Calculated properties

Compound & Space group & System & Method & Remark & Result \\
\hline
Cl_i in a-Ga-Zn-O (Ga:Zn = 2:1) & - & mean over sites, Fermi level at the conduction band minimum, against ½Cl2 & HSE06 (relaxed in HSE06) & a learned potential made the glass; not checked against measurements & formation energy (charge -1) -1.33 eV \\
amorphous In-Ga-Zn oxide (In:Ga:Zn = 3:2:1) & - & Ga atom (neighbours O at 1.88, 1.89, 1.90, 2.04 and 2.09 Å; nearest metal In at 3.13 Å; 2.39 Å from the defect) at interstitial H (charge +1; as a hydroxyl; nearest metals Zn at 2.3 Å, Ga at 2.4 Å, In at 2.6 Å, Ga at 3.0 Å and In at 3.0 Å) & LAK on r2SCAN geometries & such values missed their lab check; a learned potential made the glass & quadrupole coupling C_Q of ⁷¹Ga 18.1 MHz; field-gradient asymmetry η 0.62 \\
Ge (germanium) & - & interstitial Zn atom (Zn$_\text{i}$), at the measured lattice, charge +1, spin 1/2, about Td symmetry, nucleus: Ge with 4 Ge at 2.44 to 2.45 Å, 10.11 Å from the atom with the most spin, mean of 12 alike & PBEsol on HSE06 geometries & probably depends on the cell's size & net spin on the atom (in its Voronoi cell) 0.005 electrons \\
fifth intermediate in the aqueous cleavage of the Si-N bond of Si(NH2)2(OH)-NHSiH3 (a cluster model of silicon nitride) by H3PO4 & - & 4 further explicit waters, etchant at 1 mol/L, associative path; at this point: adduct & ωB97M-V/SMD//B3LYP-D4 & - & Si-N Wiberg bond order (bond to the leaving group) 0.44; intrinsic atomic orbital charge on the central Si 1.76 e; intrinsic atomic orbital charge on the leaving N -0.93 e \\
cyclo[CH(O)CHCHCHCHCH]* + O* → cyclo[CCHCH(O)CHCHCH]* + OH* on W(110) & - & - & optB88-vdW//rev-vdW-DF2 & the same calculation in rev-vdW-DF2 missed its lab check & activation barrier from the separately adsorbed reactants 1.63 eV \\
a-InGaZnO$_4$ obtained at a quenching rate of 3 K ps⁻¹ & - & Zn atom (with a share of the trapped electrons; neighbours O at 2.06 and 2.08 Å; nearest metal Zn at 2.53 Å; 1.34 Å from the defect) at an O vacancy with one H 3.4 Å away (charge -1; as H on metal; the missing O was bonded to 2 Ga and 2 Zn; the metals nearest to the vacant site are Zn at 1.3 Å, Zn at 1.6 Å, Ga at 2.3 Å, In at 2.8 Å and Ga at 3.2 Å) & r2SCAN & a learned potential made the glass; it may ionize in a larger cell; metals trap two of the electrons, and in HSE06 such forms are almost never as stable as charge +1 & gain of s electrons in the atom's sphere (relative to the same atom without the defect) 0.13 \\
cyclo[CCHCHCHCH]* + * → cyclo[CCCHCHCH]* + H* on Al/Cu-terminated CuAl(001) of the η2 phase, Miller indices referred to axes with b < c < a & - & - & harmonic transition-state theory on RPBE//rev-vdW-DF2 & - & log10 of the forward rate constant in s⁻¹ (200 °C) -5.8; log10 of the forward rate constant in s⁻¹ (300 °C) -2.5; log10 of the forward rate constant in s⁻¹ (400 °C) -0.2; log10 of the backward rate constant in s⁻¹ (300 °C, per site at unit coverages) 0.9 \\
glassy In$_2$O$_3$ & - & O atom (bonded to 4 In; 3.32 Å from the defect) at an O vacancy (charge 0; the missing O was bonded to 4 In; nearest metals In at 1.9 Å, In at 2.0 Å, In at 2.4 Å, In at 2.5 Å and In at 3.6 Å) & r2SCAN & such values missed their lab check; a learned potential made the glass; it may ionize in a larger cell & quadrupole coupling C_Q of ¹⁷O 1.35 MHz; field-gradient asymmetry η 0.66 \\
grain-boundary diffusion of S along the (11$\bar{2}$1)[1$\bar{1}$00] symmetric tilt boundary of hcp Ru & - & - & r2SCAN & this method missed its lab check & segregation energy from its most stable site in bulk Ru (negative if bound) -1.40 eV \\
Si/Ti-terminated TiSi(210) with one Ti atom 0.4 Å below the surface replaced by As & - & axes b < c < a & rev-vdW-DF2 & this method missed its lab check on pure metals & substitution energy (As taken from gaseous AsH3 minus 3/2 H2, Ti returned to solid Ti) 1.05 eV; segregation energy (from the like site 5.1 Å deep, negative if this site is favored) -1.99 eV \\
(101)-oriented α-cristobalite SiO$_2$ with 4.9 × 10¹⁴ surface F atoms/cm² & - & Cl atom (bonded to Ta; Cl-Ta 2.32 Å; one of 4 alike) of intact adsorbed TaCl5, coverage 0.61 per nm² & HSE06 ΔSCF on r2SCAN+rVV10 geometries & not checked against measurements & core-level Cl 2p3/2 binding-energy shift (relative to Cl bonded to Ta in gaseous TaCl5, a mean over 5 such atoms) -0.91 eV \\
isolated Ag adatom on Al(111) under 3% biaxial tensile strain & - & - & r2SCAN+rVV10 & - & distance to the nearest Al atom (at its lowest site) 2.57 Å; height above the clean surface's outermost atom (at its lowest site) 1.87 Å; Bader charge (at its lowest site) -0.96 e; magnitude of its Hirshfeld spin moment (at its lowest site) 0.00 μB; energy in the hcp hollow less that in the fcc hollow 0.015 eV \\
trigonal Al$_3$Ni$_2$ & P$\bar{3}$m1 & Os diffusion via vacancies, on Ni's site, paired with a vacancy of Ni & optB86b-vdW on r2SCAN geometries & not checked against measurements & solute-vacancy binding energy (positive if they attract) 0.10 eV \\
bare In$_{0.5}$Ga$_{0.5}$As(110) surface & - & N atom (bonded to 2 C and Si, and to In of the surface) of intact adsorbed SiMe3(NMe2), coverage 0.69 per nm² & r2SCAN ΔSCF on r2SCAN+rVV10 geometries & its lab check passed, but had no case like this; the alloy is an ordered stand-in & core-level N 1s binding energy (from the vacuum level of the adsorbate-free surface, calibrated to one measured line) 404.11 eV \\
the reaction Ta(CH3)3Cl2* → Ta(CH3)3Cl* + Cl* on Al-terminated Al3Ta(110) precovered with 17.2 Al per nm² & - & 1.4 nm² cell & rev-vdW-DF2 & this method missed its lab check on clean surfaces' barriers; it binds differently on the clean surface & energy of the transition state less that on the clean surface, both relative to the gas 0.13 eV \\
clean Mo(110) surface & - & band of the C-O stretch of O bonded to C and two Mo (the highest in wavenumber of 3 such; one mode per cell) at the reacting site after the step Ru(dmbd)(CO)3 → Ru(dmbd)(CO)2* + CO* (dmbd = 2,3-dimethylbutadiene), 1.1 nm² cell & rev-vdW-DF2 & such values missed their lab check in r2SCAN+rVV10; the product may have lower forms & harmonic wavenumber 1309 cm-1 \\
amorphous As2Se3 & - & one NH3 molecule & rev-vdW-DF2 on r2SCAN+rVV10 geometries & not checked against measurements; a learned potential made the glass; in some cells counted from a lower form of the glass & solution energy at the lowest site (from the free gas, negative if bound, median over 5 cells) -0.57 eV \\
gas-phase dissociative ionization e⁻ + Sn(NMe2) → Sn + NMe2⁺ (rearranged) + 2 e⁻ & - & - & CCSD(T)//ωB97X-D3(BJ) & not checked against measurements; an atom's spin-orbit lowering may be too small & thermochemical threshold energy at 0 K 8.31 eV \\
protonolysis reaction HfCl4 + (CH3)2NNH2 → Hf(CH3N(CH3)NH)Cl3 + HCl in the gas phase & - & - & ωB97X-D3(BJ) & - & reaction entropy at 298 K and 1 bar -22.7 J/(mol K); zero-point contribution to the reaction enthalpy -12.6 kJ/mol \\
tetragonal TaTiN$_2$ & I4$_1$/amd & H$_\text{i}$ migration, no tunneling, in the fastest direction, within the (001) plane, under 1 bar of H2, as if the solution stayed dilute and no compound formed & r2SCAN + harmonic transition-state theory & not checked against measurements; the real crystal is probably full of vacancies, unlike this ideal one & log10 of the permeability in atoms/(m s) (100 °C) -18.1; log10 of the permeability in atoms/(m s) (400 °C) -1.7; log10 of the permeability in atoms/(m s) (800 °C) 5.9 \\
Cl$_2$ on fluorinated rutile TiO$_2$(110) (5.2 terminal F and 5.2 bridging F per nm²) & - & coverage 0.87 per nm², intact & r2SCAN+rVV10 & the surface is metastable, as it has a lower form & deformation energy of the surface 0.00 eV; deformation energy of the adsorbate 0.00 eV; interaction energy of the deformed adsorbate and surface -0.27 eV; nonlocal dispersion term of the adsorption energy -0.17 eV; zero-point energy change on adsorption 0.01 eV; highest harmonic wavenumber of the adsorbate 550 cm-1 \\
zinc-blende AlAs & F-43m & Be on Al's site next to Si on Al's site, charge 0, Cs symmetry, local vibrational mode: the 2nd highest of 3 & PBEsol at r2SCAN's lattice & - & harmonic wavenumber (64-site cell, one k-point) 474 cm-1 \\
cubic yttria & Ia$\bar{3}$ & N-N pair (NO–NO), charge +1, spin 1/2, about C2 symmetry, nucleus: O with 4 Y at 2.25 to 2.32 Å, 3.56 Å from the atom with the most spin, mean of 2 alike & PBEsol on HSE06 geometries & - & isotropic ¹⁷O hyperfine coupling a -0.20 MHz; axial ¹⁷O hyperfine coupling b (A∥ = a + 2b) 0.39 MHz; quadrupole coupling eQVzz/h of ¹⁷O -0.61 MHz; net spin on the atom (in its Voronoi cell) 0.003 electrons \\
the aqueous cleavage of the Ge-O bond of Ge(GeH3)3-OH (a cluster model of germanium) by acid hydrolysis with H3O⁺ & - & 3 further explicit waters, etchant at 1 mol/L, associative path & PBE0-D3(BJ)/SMD//B3LYP-D4 & this method missed its lab check; the change with temperature is unreliable; the vibrations don't confirm a saddle & log10 of the Eyring rate per bond in s⁻¹ (80 °C, 1 mol/L of etchant) 6.5; log10 of the Eyring rate per bond in s⁻¹ (160 °C, 1 mol/L of etchant) 5.9 \\